{"formula": "In3Ga3SeTe5", "sg": "Cm", "xc": "r2SCAN+D4", "cell volume per atom [Å³ per atom]": 32}
{"formula": "Hf4Sb2AsP", "sg": "P-3m1", "case": "neutral As-on-P antisite defect (AsP), supercell of 32 atoms", "xc": "r2SCAN", "electronic density of states near the Fermi level (within about 0.4 eV) [states/eV per atom]": 0.247}
{"formula": "Sc6PdSi2", "sg": "P31m", "case": "substitutional As on the Si site (AsSi), substituted fraction x = 1/6", "xc": "r2SCAN+SOC", "remark": "doubtful: it includes the strain energy of another functional's geometry", "substitution energy [eV]": -1.4}
{"formula": "Zr2Sn3S3Se7", "sg": "Cm", "case": "sheet, 1 layer", "xc": "HSE06+D3(BJ)", "remark": "doubtful: this k-mesh is coarse for a metal", "IP [eV]": 6.5}
{"formula": "ZrSiO4", "sg": "I41/amd", "case": "As substituting for Si, 1 in 6", "xc": "LDA", "remark": "doubtful: it includes the strain energy of another functional's geometry", "substitution energy [eV]": 7.9}
{"formula": "NiAs-type SnCu", "sg": "P6_3/mmc", "case": "substitutional Pt on the Sn site (PtSn), substituted fraction x = 1/16", "xc": "HSE06", "remark": "doubtful: it includes the strain energy of another functional's geometry", "substitution energy [eV]": 0.4}
{"formula": "ScCuGa2 (001) surface", "sg": "Cmcm", "case": "d_slab = 9.5 Å", "xc": "r2SCAN", "average nearest-neighbor distance ⟨dNN⟩ [Å]": 2.560, "distance between the top and bottom atomic planes of the slab [Å]": 8.719, "shortest interatomic distance d_min [Å]": 2.455}
{"formula": "Hf3ZrBi2As2 (11-20) surface", "sg": "P3m1", "case": "d_slab = 5.9 Å", "xc": "PBEsol", "E_surf [J/m^2]": 1.5}